At the r2SCAN+D3 level, α-trilithium borate shows a static dielectric constant of 6.5. In experiments on it, the static permittivity is 5 (ceramic, microwave frequency, sintered at 600 C).
According to revPBE+D3, B1 rubidium bromide has a static dielectric constant of 5.2. Experimentally, it has a static permittivity of 5 (at 2 MHz).
According to r2SCAN+D3, chrysoberyl (beryllium aluminium oxide) has a static dielectric constant of 8.6. As measured, it has a static permittivity of 8.93 (chrysoberyl).
At the HSE06+D3 level, fluorite-type strontium dichloride in Fm-3m, no. 225 shows a static dielectric constant of 7.0. As measured, SrCl2 (Fm-3m) has a static permittivity of 9.19 (298 K).
At the r2SCAN+D4 level, plumbous oxide in P4/nmm, no. 129 shows a static dielectric constant of 15.5. As measured, it has a static permittivity of 25.9 (tetragonal, 298 K).
According to HSE06 hybrid DFT, beta-CdP2 in P43212 has a static dielectric constant of 9.9.
According to r2SCANh, Li2MoO4 in R-3 has a static dielectric constant of 5.2. Experiment gives it a static permittivity of 5.61 (rhombohedral, ceramic, microwave frequency, 95.7% dense, cold sintered).
According to r2SCANh, scandium(III) fluoride in Pm-3m, no. 221 has a static dielectric constant of 7.0.